Computed values

Within r2SCAN, substitutional Cl_Co at the coincidence boundary between B20 CoSi (001) and bcc Ta (110) (substituting for Co on the interface plane, one solute atom per 1.15 nm², matched at 6:15 surface cells, rotated by 1°, Ta strained by 2.7% and -3.2%) (remark: not checked against measurements; an idealized interface, with no sites tried inside the Ta; r2SCAN probably overstates its magnetism; the host has moments that may be an artifact; the interface was relaxed in a higher electronic state) is found to have a segregation energy from a substitutional site in bulk CoSi (negative if bound) of -3.43 eV.
substitutional P on the Co sublattice at the B20 CoSi(001)/Ta-terminated WC-type TaN(0001) coincidence interface (solute at the most open of the Co sites, 1.54 nm² of interface per solute, matching 8:21 surface unit cells, rotated 0°, TaN at -0.5% and -1.5% strain) was studied in r2SCAN (remark: not checked against measurements; an idealized interface, with no sites tried inside the TaN; r2SCAN probably overstates its magnetism; a lower, rearranged form isn't counted; the host has moments that may be an artifact; the interface was relaxed in a higher electronic state), where its segregation energy from a substitutional site in bulk CoSi (negative if bound) equals -2.30 eV.
silicon substituting for cobalt at the coincidence interface of B20-structure CoSi(001) with ruthenium (0001) (antisite coverage of one per 0.96 nm², surface unit cells matched 5:15, relative rotation 11.6°, 2.5% and -1.4% strain on Ru) was studied in PBEsol (remark: not checked against measurements; an idealized interface, with no sites tried inside the Ru; the interface was relaxed in a higher electronic state), where its segregation energy from a substitutional site in bulk CoSi (negative if bound) (most stable site) equals -2.39 eV.
As substituting for Si at the coincidence interface of B20 CoSi(001) with two sheets of graphene (one solute atom in 0.77 nm², cells matched 4:15 at the surfaces, in-plane twist 15°, graphene strains 0.8% and -3%) was studied in rev-vdW-DF2 (remark: not checked against measurements; an idealized interface, with no sites tried inside the graphene; the interface was relaxed in a higher electronic state), where its segregation energy from a substitutional site in bulk CoSi (negative if bound) (most stable site) equals -1.42 eV.